DFT results

Formula	Space group	Case	experiment	Functional	Result
monoclinic LuCo2InO6	P2_1/m	ISPIN = 1	-	DFT-r2SCAN	density 8.49 g/cm³; cohesive energy 5.37 eV/atom
rhombohedral La2Mn6O9	R-3	-	-	r2SCAN+U	density 5.55 g/cm³; energy above competing phases 150 meV/atom
VF3	P42/mnm	-	VF3 (R-3c): density = 3.363 g/cm³ (292 K), cohesive energy = 5.09 eV per atom (heats of formation)	DFT-r2SCAN	density 3.64 g/cm³; energy above competing phases 54 meV/atom; cohesive energy 5.06 eV/atom
tetragonal NdYOs3Si3	P4/nmm	-	-	DFT-r2SCAN	density 10.13 g/cm³; energy above competing phases 18 meV/atom; states at Fermi level 0.65 per eV per atom
YMgH6	P4/mmm	-	-	DFT-r2SCAN	density 3.28 g/cm³; cohesive energy 2.68 eV/atom; states at Fermi level 0.083 per eV per atom
tetragonal WO3	I4/mcm	-	WO3 (P21/c): density = 7.16 g/cm³	DFT-PBEsol	density 6.93 g/cm³
rhombohedral CrCl3	R-3	-	CrCl3 (hexagonal): density = 2.87 g/cm³ (298 K); CrCl3 (phase not stated): cohesive energy = 3.19 eV per atom (heats of formation)	r2SCAN+rVV10	density 2.98 g/cm³; energy above competing phases -302 meV/atom; cohesive energy 3.51 eV/atom
rhombohedral Mn2ScNbO6	R3	-	-	r2SCAN+U	density 4.92 g/cm³